| formula | case | method | remark | log10(r_net / s⁻¹) per site at 150 °C, competing reactions neglected | log10(r_net / s⁻¹) per site at 250 °C, competing reactions neglected | log10(r_net / s⁻¹) per site at 350 °C, competing reactions neglected |
|---|---|---|---|---|---|---|
| amorphous HfO2 with 6.7 OH per nm² | reaction [C7H8N]* + HfCl4 → Cl* + [C7H8N]HfCl3 at a full inhibitor layer of p-toluidine (bound by toluidine + OH* → C7H8N* + H2O; 4.2 per nm²), 1.19 nm² cell, gas at 10 Pa | transition-state theory on rev-vdW-DF2//r2SCAN+rVV10 | not checked against measurements; an unconfirmed saddle; one patch of a glass that a learned potential made; with estimated vibrations | -13.8 | -11.5 | -9.9 |